Simulation summary

Task: estimate the r2SCAN meta-GGA result for Ti2CSn (R-3m).
Answer: phonon-limited basal-plane resistivity at room temperature 16.64 μΩ·cm, c-axis ρ_e-ph at room temperature 36.78 μΩ·cm, λ_ep 0.373 and electron mean free path (EMFP) at room temperature 6.302 nm

Task: estimate the r2SCAN meta-GGA result for LaIr2Al2 (I4/mmm).
Answer: phonon-limited basal-plane resistivity at room temperature 31.64 μΩ·cm, c-axis ρ_e-ph at room temperature 12.31 μΩ·cm, λ_ep 0.318 and electron mean free path (EMFP) at room temperature 7.636 nm

Q: What does r2SCAN meta-GGA give for CaY2SnC (P4/mmm) (remark: doubtful)?
A: The phonon-limited basal-plane resistivity at room temperature is 48.80 μΩ·cm, the c-axis ρ_e-ph at room temperature is 37.54 μΩ·cm, the λ_ep is 0.107 and the electron mean free path (EMFP) at room temperature is 24.39 nm.

Q: What does r2SCAN meta-GGA give for Pd (Fm-3m) (-1.6% uniaxial strain along [111])?
A: The phonon-limited basal-plane resistivity at room temperature is 9.413 μΩ·cm, the c-axis ρ_e-ph at room temperature is 8.876 μΩ·cm, the λ_ep is 0.392 and the electron mean free path (EMFP) at room temperature is 7.849 nm.
When unstrained Pd (Fm-3m) is measured, the resistivity is 10.8 μΩ cm (bulk value). When unstrained Pd (fcc, Fm-3m) is measured, the resistivity is 10.8 μΩ cm (273 K).

Q: What does r2SCAN meta-GGA give for SrPtCu (P-6m2)?
A: The phonon-limited basal-plane resistivity at room temperature is 5.492 μΩ·cm, the c-axis ρ_e-ph at room temperature is 17.48 μΩ·cm, the λ_ep is 0.135 and the electron mean free path (EMFP) at room temperature is 23.71 nm.

Q: What does r2SCAN meta-GGA give for Hf4Al (I4/m) (remark: doubtful)?
A: The phonon-limited basal-plane resistivity at room temperature is 100.9 μΩ·cm, the c-axis ρ_e-ph at room temperature is 116.4 μΩ·cm, the λ_ep is 1.032 and the electron mean free path (EMFP) at room temperature is 1.453 nm.

Q: What does r2SCAN meta-GGA give for LaPd2Ag3 (P6/mmm)?
A: The phonon-limited basal-plane resistivity at room temperature is 20.30 μΩ·cm, the c-axis ρ_e-ph at room temperature is 8.718 μΩ·cm, the λ_ep is 0.167 and the electron mean free path (EMFP) at room temperature is 17.14 nm.

Task: estimate the DFT (PBEsol) result for YCu3P (I4mm) (in the YRh3P lattice).
Answer: phonon-limited basal-plane resistivity at room temperature 19.87 μΩ·cm, c-axis ρ_e-ph at room temperature 14.15 μΩ·cm, λ_ep 0.326 and electron mean free path (EMFP) at room temperature 8.021 nm

Task: estimate the r2SCAN meta-GGA result for Ti6InSb2 (P-62m) (remark: doubtful).
Answer: phonon-limited basal-plane resistivity at room temperature 135.9 μΩ·cm, c-axis ρ_e-ph at room temperature 31.95 μΩ·cm, λ_ep 0.208 and electron mean free path (EMFP) at room temperature 5.336 nm

Task: estimate the DFT (PBEsol) result for TiS (P6_3/mmc) (remark: doubtful: two programs disagree under PBEsol).
Answer: phonon-limited basal-plane resistivity at room temperature 36.97 μΩ·cm

Task: estimate the DFT (PBEsol) result for TiHfZr2 (P4/mmm) (in the ScHfZr2 lattice).
Answer: phonon-limited basal-plane resistivity at room temperature 46.22 μΩ·cm, c-axis ρ_e-ph at room temperature 48.96 μΩ·cm, λ_ep 1.517 and electron mean free path (EMFP) at room temperature 1.527 nm

Task: estimate the r2SCAN meta-GGA result for Zr3Mo3N4 (R32).
Answer: phonon-limited basal-plane resistivity at room temperature 85.37 μΩ·cm, c-axis ρ_e-ph at room temperature 67.94 μΩ·cm, λ_ep 0.683 and electron mean free path (EMFP) at room temperature 2.255 nm

Task: estimate the DFT (PBEsol) result for Ti3Sn (I4/mmm).
Answer: phonon-limited basal-plane resistivity at room temperature 51.31 μΩ·cm, c-axis ρ_e-ph at room temperature 66.71 μΩ·cm, λ_ep 0.529 and electron mean free path (EMFP) at room temperature 2.563 nm

Task: estimate the r2SCAN meta-GGA result for CuRh3 (I4/mmm) (on the lattice of IrRh3).
Answer: phonon-limited basal-plane resistivity at room temperature 11.40 μΩ·cm, c-axis ρ_e-ph at room temperature 33.12 μΩ·cm, λ_ep 0.392 and electron mean free path (EMFP) at room temperature 5.418 nm

Q: What does DFT (PBEsol) give for Y2SiTe (I4_1/amd) (in the Y2SiSe lattice)?
A: The phonon-limited basal-plane resistivity at room temperature is 28.23 μΩ·cm, the c-axis ρ_e-ph at room temperature is 26.15 μΩ·cm, the λ_ep is 0.133 and the electron mean free path (EMFP) at room temperature is 18.44 nm.

Task: estimate the r2SCAN meta-GGA result for Hf2C (P-3m1).
Answer: phonon-limited basal-plane resistivity at room temperature 21.41 μΩ·cm, c-axis ρ_e-ph at room temperature 44.84 μΩ·cm, λ_ep 0.381 and electron mean free path (EMFP) at room temperature 6.080 nm

Q: What does r2SCAN meta-GGA give for YRuIrSi2 (I-4m2)?
A: The phonon-limited basal-plane resistivity at room temperature is 15.03 μΩ·cm, the c-axis ρ_e-ph at room temperature is 7.095 μΩ·cm, the λ_ep is 0.234 and the electron mean free path (EMFP) at room temperature is 13.42 nm.

Q: What does r2SCAN meta-GGA give for TiWGeSi3 (P4mm)?
A: The phonon-limited basal-plane resistivity at room temperature is 15.47 μΩ·cm, the c-axis ρ_e-ph at room temperature is 22.97 μΩ·cm, the λ_ep is 0.349 and the electron mean free path (EMFP) at room temperature is 9.973 nm.

Task: estimate the r2SCAN meta-GGA result for Nb4ZnGaC2 (P-6m2).
Answer: phonon-limited basal-plane resistivity at room temperature 31.16 μΩ·cm, c-axis ρ_e-ph at room temperature 140.7 μΩ·cm, λ_ep 0.402 and electron mean free path (EMFP) at room temperature 5.258 nm

Q: What does r2SCAN meta-GGA give for Sc2PdRh (P4/mmm)?
A: The phonon-limited basal-plane resistivity at room temperature is 10.60 μΩ·cm, the c-axis ρ_e-ph at room temperature is 6.166 μΩ·cm, the λ_ep is 0.199 and the electron mean free path (EMFP) at room temperature is 13.70 nm.

Q: What does DFT (PBEsol) give for Mo3AsP2 (P-6m2) (in the Ta3AsP2 lattice)?
A: The phonon-limited basal-plane resistivity at room temperature is 19.79 μΩ·cm, the c-axis ρ_e-ph at room temperature is 15.09 μΩ·cm, the λ_ep is 0.339 and the electron mean free path (EMFP) at room temperature is 6.759 nm.

Q: What does r2SCAN meta-GGA give for TaAgCo2 (P4/mmm)?
A: The phonon-limited basal-plane resistivity at room temperature is 14.15 μΩ·cm, the c-axis ρ_e-ph at room temperature is 17.69 μΩ·cm, the λ_ep is 0.070 and the electron mean free path (EMFP) at room temperature is 25.57 nm.

Q: What does DFT (PBEsol) give for BaAu (P6_3/mmc) (remark: doubtful)?
A: The phonon-limited basal-plane resistivity at room temperature is 39.32 μΩ·cm, the λ_ep is 0.324 and the electron mean free path (EMFP) at room temperature is 8.430 nm.

Q: What does r2SCAN meta-GGA give for CaCu2Al (P6_3/mmc) (in the BaCu2Al lattice)?
A: The phonon-limited basal-plane resistivity at room temperature is 12.13 μΩ·cm, the c-axis ρ_e-ph at room temperature is 78.36 μΩ·cm, the λ_ep is 0.732 and the electron mean free path (EMFP) at room temperature is 7.202 nm.

Task: estimate the DFT (PBEsol) result for TaMo5 (P4/mmm).
Answer: phonon-limited basal-plane resistivity at room temperature 5.160 μΩ·cm, c-axis ρ_e-ph at room temperature 5.680 μΩ·cm, λ_ep 0.305 and electron mean free path (EMFP) at room temperature 15.54 nm

Q: What does r2SCAN meta-GGA give for CaHfP (P4/nmm)?
A: The phonon-limited basal-plane resistivity at room temperature is 13.96 μΩ·cm, the c-axis ρ_e-ph at room temperature is 149.3 μΩ·cm, the λ_ep is 0.185 and the electron mean free path (EMFP) at room temperature is 16.89 nm.

Q: What does r2SCAN meta-GGA give for BaCdAu2Ga (I-4m2)?
A: The phonon-limited basal-plane resistivity at room temperature is 27.50 μΩ·cm, the c-axis ρ_e-ph at room temperature is 70.73 μΩ·cm, the λ_ep is 0.669 and the electron mean free path (EMFP) at room temperature is 4.995 nm.

Task: estimate the r2SCAN meta-GGA result for TiRh2Zn (P4/mmm).
Answer: phonon-limited basal-plane resistivity at room temperature 13.18 μΩ·cm, c-axis ρ_e-ph at room temperature 87.66 μΩ·cm, λ_ep 0.096 and electron mean free path (EMFP) at room temperature 24.91 nm

Task: estimate the r2SCAN meta-GGA result for Ni2GaAl (P4/mmm).
Answer: phonon-limited basal-plane resistivity at room temperature 7.165 μΩ·cm, c-axis ρ_e-ph at room temperature 8.444 μΩ·cm, λ_ep 0.352 and electron mean free path (EMFP) at room temperature 13.56 nm

Q: What does r2SCAN meta-GGA give for Mg6LaSc (P4/mmm)?
A: The phonon-limited basal-plane resistivity at room temperature is 19.57 μΩ·cm, the c-axis ρ_e-ph at room temperature is 24.29 μΩ·cm, the λ_ep is 0.294 and the electron mean free path (EMFP) at room temperature is 8.257 nm.

Task: estimate the r2SCAN meta-GGA result for Mg4AuAg2 (R-3m).
Answer: phonon-limited basal-plane resistivity at room temperature 5.390 μΩ·cm, c-axis ρ_e-ph at room temperature 11.52 μΩ·cm, λ_ep 0.200 and electron mean free path (EMFP) at room temperature 24.76 nm

Q: What does r2SCAN meta-GGA give for Ta3V2CN4 (P-6m2)?
A: The phonon-limited basal-plane resistivity at room temperature is 27.59 μΩ·cm, the c-axis ρ_e-ph at room temperature is 309.4 μΩ·cm, the λ_ep is 0.321 and the electron mean free path (EMFP) at room temperature is 5.944 nm.